Calculated properties

DFT (LDA) gives an indium dopant on an iridium site (InIr) (8-fold site) in Ti2FeIr2PdAl2 (space group P-4m2) (1/8 substitution) a density of states within about 0.4 eV of the Fermi energy of 0.557 states/eV per atom, a spin polarisation of the electronic states near the Fermi level of 24.92 %, a net spin magnetic moment per cell of 2.667 Bohr magnetons and a highest spin magnetic moment among all atomic sites of 0.965 Bohr magnetons.
SOGGA gives the (100) surface plane of Co3Ag2Al (space group C2/m) (film 4.1 angstroms in thickness) a theoretical energy gap of 0.00 eV.
DFT (r2SCAN) predicts that Ru substituting for Mn (site 1 of 3) in Li7Mn5O12 (space group P2/m) (1 in 10) (remark: doubtful) has a density of states within about 0.4 eV of the Fermi energy of 0.069 states/eV per atom, a spin polarisation of the electronic states near the Fermi level of 87.65 %, a net spin magnetic moment per cell of 31 Bohr magnetons and a highest spin magnetic moment among all atomic sites of 3.438 Bohr magnetons.
DFT (r2SCAN) gives V5Au (space group Cmmm) a volume of 13.8 Å³ per atom.
GAM gives a cadmium dopant on an indium site (CdIn) (site 2 of 4) in In4AlPSb4 (space group Cm) (1/12 substitution) (remark: doubtful) a substitutional energy of 0.35 eV.
PBEsol+DMFT predicts that Ta2Mo3Fe (space group R-3m) has a maximum long-time d-shell magnetic moment in the paramagnetic phase of 1.055 Bohr magnetons, a largest instantaneous d-shell moment m_inst of 2.042 Bohr magnetons and a mass enhancement m*/m of 1.510.
hybrid DFT (HSE06) predicts that the (100) surface plane of ZrRuAl (space group Cmcm) (film 4.1 angstroms in thickness) has a theoretical energy gap of 0.00 eV.
DFT (r2SCAN) predicts that a sheet of Ge2O3 (space group R-3) (1 layer) (remark: doubtful: it includes the strain energy of another functional's geometry) has a formation energy of -1.56 eV per atom.
r2SCAN+SOC gives a bismuth dopant on an indium site (BiIn) in Ni3Sn-type Ti3In (1/6 substitution) a density of states within about 0.4 eV of the Fermi energy of 1.080 states/eV per atom.
hybrid DFT (HSE06) gives neutral interstitial nitrogen (N_{i}) in Fe6GaGe (space group P-6m2) (24 atoms per supercell) a density of states within about 0.4 eV of the Fermi energy of 0.356 states/eV per atom, a spin polarisation of the electronic states near the Fermi level of -30.66 %, a net spin magnetic moment per cell of 49.13 Bohr magnetons and a highest spin magnetic moment among all atomic sites of 2.939 Bohr magnetons.
mBEEF gives As substituting for Sn in RhSn2 (space group I4/mcm) (6.25% As) a density of states within about 0.4 eV of the Fermi energy of 0.383 states/eV per atom.
BEEF-vdW gives Ta2Ni3PdAu2 (space group C222) a formation energy of -0.13 eV per atom.
optB86b-vdW gives a neutral La-on-Rh antisite in La5Rh2Ge (space group Fmmm) (32-atom cell) a density of states within about 0.4 eV of the Fermi energy of 1.026 states/eV per atom.
hybrid DFT (HSE06) gives Ag2HgSnS2Se2 (space group P1) a volume of 26.6 Å³ per atom.
DFT (LDA) gives Cr3Ge (space group Pm-3n) a density of states within about 0.4 eV of the Fermi energy of 0.733 states/eV per atom.
r2SCAN+rVV10 predicts that the (010) surface of Ag2CdSiS3Se (space group Cm) (7.8 Å film) has an electron affinity (EA) of 4.29 eV.
v2-sregTM predicts that the (110) surface of Ba2IrO6 (space group Fm-3m) (5.7 Å film) has an E_vac − E_F of 5.17 eV.
DFT (LDA) predicts that a neutral native silver interstitial (Ag_{i}) in Ba3Pd2Ag7 (space group C2/m) (36 atoms per supercell) has a density of states within about 0.4 eV of the Fermi energy of 0.445 states/eV per atom.
hybrid DFT (HSE06) gives the (100) surface plane of KZrF5 (space group Immm) (film 10.4 angstroms in thickness) a theoretical lowest direct bandgap of 7.975 eV.
DFT (PBEsol) gives the (100) surface plane of Cu2NiAsS4 (space group I-42m) (film 13.0 angstroms in thickness) a γ_surf of 0.59 J m-2.
r2SCAN+D3(BJ)-ATM gives the (100) surface plane of Rh5Ge3 (space group Pbam) (film 8.1 angstroms in thickness) (remark: doubtful: it includes the strain energy of another functional's geometry) a γ_surf of 1.88 J m-2.
DFT (r2SCAN) predicts that the (110) surface plane of Rh2NiAl3 (space group P4/mmm) (film 8.4 angstroms in thickness) has an average nearest-neighbour interatomic distance of 2.485 Å, a geometric slab thickness excluding atomic radii of 6.440 Å and a shortest interatomic distance of 2.394 Å.
DFT (r2SCAN) predicts that a neutral O interstitial in H4CoO2Br2 (space group C2/m) (27-atom cell) has a net spin magnetic moment per cell of 9 Bohr magnetons and a highest spin magnetic moment among all atomic sites of 2.642 Bohr magnetons.
OFR2 gives In10Sn4Bi (space group I4/m) a density of states within about 0.4 eV of the Fermi energy of 0.418 states/eV per atom.
DFT (r2SCAN) gives a palladium dopant on a silicon site (PdSi) in Co3Si (space group P63/mmc) (1/6 substitution) (remark: doubtful: the cells may be in different spin or electronic states, so their differences needn't come from the stated change) a lattice parameter a of 4.959 Å, a c lattice constant of 4.077 Å, a mean dopant–neighbour distance over the 12 closest atoms of 2.516 Å and a volume change per atom of 7.189 %.
DFT (LDA) predicts that the (10-10) surface plane of Zn3SeTe2 (space group P63mc) (film 7.2 angstroms in thickness) (remark: doubtful: it includes the strain energy of another functional's geometry) has a γ_surf of 0.41 J m-2.
DFT (PBEsol) predicts that the (101) surface plane of Rh2In2Sn (space group P4/mbm) (film 11.4 angstroms in thickness) has a density of states within about 0.2 eV of the Fermi energy of 0.552 states/eV per atom.
PET-MAD-S 1.6 (machine-learned potential) predicts that Y3RhGa3Sn2 (space group P-62m) has a B_0 of 70 GPa.
BEEF-vdW predicts that Ir4Co (space group I4/m) has a total magnetic moment per atom of 0.37 μB per atom.
r2SCAN+SOC predicts that a lead dopant on an aluminum site (PbAl) in Pt3Al (space group Pm-3m) (1/8 substitution) (remark: doubtful: it includes the strain energy of another functional's geometry) has a substitutional energy of 2.75 eV.
SevenNet-l3i5 (machine-learned potential) predicts that BaAg2SiSe2Te2 (space group C2) has a formation energy of -0.67 eV per atom.
hybrid DFT (HSE06) gives a neutral cadmium-site vacancy (VCd) (site 4 of 6) in Cd6ZnS4Se3 (space group R3m) (supercell size: 42 atoms, reference: pure elements) (remark: doubtful: it includes the strain energy of another functional's geometry) a formation energy E_f of 5.06 eV.